DFT results

non-crystalline In–Ga–Zn oxide with [In]:[Ga]:[Zn] = 2:1:1, In atom (neighbours O at 2.12, 2.18, 2.21 and 2.31 Å; H at 1.74 Å; nearest metal Ga at 3.02 Å; 1.74 Å from the defect) at an O vacancy with one H 2.1 Å away (charge -1; as H on metal; the missing O was bonded to 2 In and 1 Ga; the metals nearest to the vacant site are Ga at 1.5 Å, In at 1.7 Å, In at 2.3 Å, Ga at 3.8 Å and In at 3.9 Å)
functional: DFT (r2SCAN)
remark: not checked against measurements; a learned potential made the glass; metals trap two of the electrons, and in HSE06 such forms are almost never as stable as charge +1; without the cell's charged background, about 0.2 eV higher per unit of positive charge; with the core hole its sign may differ
initial-state In 1s binding-energy shift (relative to its element's mean in the defect-free film): 0.26 eV
initial-state In 1s binding-energy shift (relative to the same atom without the defect): 0.16 eV

amorphous In-Ga oxide (In:Ga = 3:1), In atom (bonded to 6 O; 3.57 Å from the defect) at an O vacancy holding two H (charge 0; as two H on metals; the missing O was bonded to 3 In and 1 Ga; nearest metals In at 2.1 Å, Ga at 2.2 Å, In at 2.3 Å, In at 2.4 Å and In at 3.3 Å)
functional: DFT (r2SCAN)
remark: not checked against measurements; a learned potential made the glass; with the core hole its sign may differ
initial-state In 1s binding-energy shift (relative to its element's mean in the defect-free film): 0.10 eV
initial-state In 1s binding-energy shift (relative to the same atom without the defect): 0.07 eV

amorphous In-Ga-Zn oxide (In:Ga:Zn = 2:1:2), In atom (neighbours O at 2.03, 2.07, 2.08 and 2.13 Å; nearest metal In at 3.08 Å; 2.61 Å from the defect) at an O vacancy (charge +2; the missing O was bonded to 1 In and 3 Zn; nearest metals Zn at 1.9 Å, Zn at 2.4 Å, Zn at 2.4 Å, In at 2.6 Å and Zn at 3.1 Å)
functional: DFT (r2SCAN)
remark: not checked against measurements; a learned potential made the glass; without the cell's charged background, about 0.2 eV higher per unit of positive charge; with the core hole its sign may differ
initial-state In 1s binding-energy shift (relative to its element's mean in the defect-free film): 1.08 eV
initial-state In 1s binding-energy shift (relative to the same atom without the defect): 0.98 eV

non-crystalline In–Ga–Zn oxide with [In]:[Ga]:[Zn] = 4:1:1, In atom (bonded to 5 O; 2.43 Å from the defect) at interstitial H (charge -1; as a hydroxyl; nearest metals In at 2.4 Å, Ga at 2.5 Å, In at 2.5 Å, In at 2.6 Å and Zn at 2.7 Å)
functional: DFT (r2SCAN)
remark: not checked against measurements; a learned potential made the glass; it may ionize in a larger cell; metals trap two of the electrons, and in HSE06 such forms are almost never as stable as charge +1; includes a lasting rearrangement of the glass; without the cell's charged background, about 0.2 eV higher per unit of positive charge; with the core hole its sign may differ
initial-state In 1s binding-energy shift (relative to its element's mean in the defect-free film): 0.30 eV
initial-state In 1s binding-energy shift (relative to the same atom without the defect): 0.23 eV

non-crystalline In–Ga–Zn oxide with [In]:[Ga]:[Zn] = 1:1:4, In atom (bonded to 5 O; 3.18 Å from the defect) at interstitial H (charge +1; as a hydroxyl; nearest metals Zn at 2.4 Å, Zn at 2.5 Å, Zn at 2.5 Å, Zn at 2.7 Å and In at 3.2 Å)
functional: DFT (r2SCAN)
remark: not checked against measurements; a learned potential made the glass; without the cell's charged background, about 0.2 eV higher per unit of positive charge; with the core hole its sign may differ
initial-state In 1s binding-energy shift (relative to its element's mean in the defect-free film): -0.07 eV
initial-state In 1s binding-energy shift (relative to the same atom without the defect): 0.13 eV

indium zinc oxide (amorphous, 1 In per 2 Zn), In atom (bonded to 5 O; to 6 O without the defect; 3.68 Å from the defect) at interstitial H (charge -1; as H on metal; nearest metals Zn at 1.6 Å, Zn at 1.8 Å, Zn at 2.5 Å, In at 2.9 Å and Zn at 3.3 Å)
functional: DFT (r2SCAN)
remark: not checked against measurements; a learned potential made the glass; usually not the lowest form at this charge; without the cell's charged background, about 0.2 eV higher per unit of positive charge; with the core hole its sign may differ
initial-state In 1s binding-energy shift (relative to its element's mean in the defect-free film): 0.18 eV
initial-state In 1s binding-energy shift (relative to the same atom without the defect): 0.12 eV

indium zinc oxide (amorphous, 1 In per 5 Zn), In atom (bonded to 6 O; 3.84 Å from the defect) at interstitial H (charge +1; as a hydroxyl; nearest metals Zn at 2.4 Å, Zn at 2.4 Å, Zn at 2.5 Å, Zn at 2.6 Å and Zn at 2.7 Å)
functional: DFT (r2SCAN)
remark: not checked against measurements; a learned potential made the glass; includes a lasting rearrangement of the glass; without the cell's charged background, about 0.2 eV higher per unit of positive charge; with the core hole its sign may differ
initial-state In 1s binding-energy shift (relative to its element's mean in the defect-free film): -0.50 eV
initial-state In 1s binding-energy shift (relative to the same atom without the defect): 0.04 eV

indium gallium oxide (amorphous, 1 In per 5 Ga), In atom (with a share of the trapped electrons; neighbours O at 2.14, 2.20 and 2.22 Å; nearest metal Ga at 2.70 Å; 2.21 Å from the defect) at an O vacancy holding one H (charge -1; as H on metal; the missing O was bonded to 1 In and 2 Ga; nearest metals Ga at 1.6 Å, Ga at 2.0 Å, In at 2.2 Å, Ga at 3.3 Å and Ga at 3.3 Å)
functional: DFT (r2SCAN)
remark: not checked against measurements; a learned potential made the glass; metals trap two of the electrons, and in HSE06 such forms are almost never as stable as charge +1; without the cell's charged background, about 0.2 eV higher per unit of positive charge; with the core hole its sign may differ
initial-state In 1s binding-energy shift (relative to its element's mean in the defect-free film): 0.13 eV
initial-state In 1s binding-energy shift (relative to the same atom without the defect): -0.12 eV